GeTi2Zr (P42/n, #86), (1 1 0) surface plane by learned potential, on a structure that it relaxed and DFT didn't -> adsorption energy of F by a learned potential, on a structure that it relaxed and DFT didn't -2.57 eV
Ga5Ti6V (P2/m, #10), (0 0 1) surface plane by learned potential, on a structure that it relaxed and DFT didn't -> adsorption energy of F by a learned potential, on a structure that it relaxed and DFT didn't -1.91 eV
MnCoAs (Pnma), (210) surface, slab: large by learned potential, on a structure that it relaxed and DFT didn't -> adsorption energy of F by a learned potential, on a structure that it relaxed and DFT didn't -0.651 eV
YFe2Si2 (I4/mmm), (001) surface, slab: large by learned potential, on a structure that it relaxed and DFT didn't -> adsorption energy of F by a learned potential, on a structure that it relaxed and DFT didn't -2.107 eV